First-principles data

La4Sc intermetallic [I4/mmm], (1 0 1)-oriented surface, 10.7 Å film by DFT (LDA) (remark: doubtful: it includes the strain energy of another functional's geometry) -> surface energy 1.05 J/m2
As2Ga3InN2 [P3m1], (11-20)-oriented surface, 9.1 Å film by DFT-PBEsol (remark: doubtful: the cells may differ in a second way, such as a distortion that only some of them made, so their differences needn't come from the stated change) -> surface energy -0.11 J/m2
MnCo5Zn2 intermetallic [I4/mmm], (1 0 0)-oriented surface, 6.0 Å film by DFT-PBEsol -> surface energy 2.29 J/m2
Ni2AuSn4 [R-3m], (10-11) surface, 10.9 Å film by r²SCAN+rVV10 -> surface energy 1.03 J/m2
Mn8Co intermetallic [I4/mmm], (1 0 1)-oriented surface, 12.5 Å film by DFT-PBEsol (remark: doubtful) -> surface energy 3.39 J/m2
U2N2Te [I4/mmm], (101) surface, 3.7 Å film by SevenNet-l3i5 (machine-learned potential) -> surface energy 0.86 J/m2
BiKSTe [R3m], (11-20)-oriented surface, 6.4 Å film by SG4 (remark: doubtful: it includes the strain energy of another functional's geometry) -> surface energy 0.46 J/m2
MgPb2SSe2 [P3m1], (11-20) surface, 6.1 Å film by r²SCAN+rVV10+SOC (remark: doubtful: it includes the strain energy of another functional's geometry) -> surface energy 0.62 J/m2
rhodium tungsten oxide (Rh2WO6) [P42/mnm], (0 0 1)-oriented surface, 9.0 Å film by r²SCAN+SOC -> surface energy 1.62 J/m2
orthorhombic perovskite CoO3Tb, (1 0 0)-oriented surface, 5.5 Å film by PET-OMat-S (machine-learned potential) -> surface energy 1.10 J/m2
RhCo2Ni [P3m1], (11-20) surface, 5.1 Å film by DFT (r2SCAN) (remark: doubtful: it includes the strain energy of another functional's geometry) -> surface energy 2.37 J/m2
AsSc2Te [R-3m], (11-20)-oriented surface, 13.8 Å film by r²SCAN+rVV10 -> surface energy 1.26 J/m2
yttrium gallium oxide (Y4Ga2O) [I4/mmm], (1 0 0)-oriented surface, 4.5 Å film by DFT (LDA) (remark: doubtful: it includes the strain energy of another functional's geometry) -> surface energy 1.18 J/m2
In2Sn intermetallic [C2/m], (1 0 0)-oriented surface, 10.0 Å film by DFT (LDA) (remark: doubtful: it includes the strain energy of another functional's geometry) -> surface energy 0.47 J/m2
AgInSe2 [Pna21], (010) surface, 8.5 Å film by DFT (r2SCAN) -> surface energy 0.32 J/m2
calcium lead hydride (Ca3PbH2) [Cmcm], (1 1 0)-oriented surface, 20.8 Å film by BEEF-vdW (remark: doubtful: it includes the strain energy of another functional's geometry) -> surface energy 0.82 J/m2
calcium yttrium copper telluride (CaYCuTe3) [P21/m], (0 1 0)-oriented surface, 6.3 Å film by PET-OMAD-S+D3(BJ) (machine-learned potential) -> surface energy 1.08 J/m2
As2CuMn2O8 [P-1], (0 0 1)-oriented surface, 6.2 Å film by HSE12 (remark: doubtful: it includes the strain energy of another functional's geometry) -> surface energy 0.33 J/m2
Ru2Co3 intermetallic [C2/m], (1 0 0)-oriented surface, 10.9 Å film by DFT (r2SCAN) -> surface energy 2.72 J/m2
AgCu9 intermetallic [C2/m], (0 1 0)-oriented surface, 3.6 Å film by EAM (force field) -> surface energy 1.29 J/m2
Sr2Ag intermetallic [C2/m], (0 0 1)-oriented surface, 7.5 Å film by BEEF-vdW (remark: doubtful: it includes the strain energy of another functional's geometry) -> surface energy 0.47 J/m2
lithium calcium antimonide (LiCaSb) [Pnma], (0 0 1)-oriented surface, 12.3 Å film by DFT (r2SCAN) -> surface energy 0.76 J/m2
MgPd5Al4 intermetallic [P4/mmm], (1 1 0)-oriented surface, 8.6 Å film by r²SCAN+D3(BJ) -> surface energy 1.70 J/m2
PdNi2Al3 intermetallic [P4/mmm], (1 1 0)-oriented surface, 8.2 Å film by DFT (r2SCAN) -> surface energy 1.60 J/m2
Hf5MoRu4 intermetallic [P4/mmm], (1 0 1)-oriented surface, 6.3 Å film by PET-OMAD-S (machine-learned potential) -> surface energy 2.81 J/m2
Ta4Rh5 intermetallic [I4/mmm], (1 0 0)-oriented surface, 8.4 Å film by DFT-PBEsol -> surface energy 2.95 J/m2
SrAgVTe3 [P21/m], (100) surface, 7.6 Å film by DFT (r2SCAN) -> surface energy 0.47 J/m2
Al5As2P2Sb [Cm], (0 1 0)-oriented surface, 6.0 Å film by DFT-PBEsol -> surface energy 0.85 J/m2
KHBr2 [P63/mmc], (11-20) surface, 7.7 Å film by DFT (r2SCAN) -> surface energy 0.12 J/m2
Mg4YAg intermetallic [Pmma], (0 0 1)-oriented surface, 22.9 Å film by DFT (LDA) (remark: doubtful: it includes the strain energy of another functional's geometry) -> surface energy 1.16 J/m2
CdGeN2 [I-42d], (1 1 0)-oriented surface, 6.9 Å film by r²SCAN+D3(BJ) -> surface energy 1.87 J/m2
magnesium silver chloride (MgAgCl3) [P-31m], (10-10)-oriented surface, 17.0 Å film by DFT (LDA) (remark: doubtful: it includes the strain energy of another functional's geometry) -> surface energy 0.46 J/m2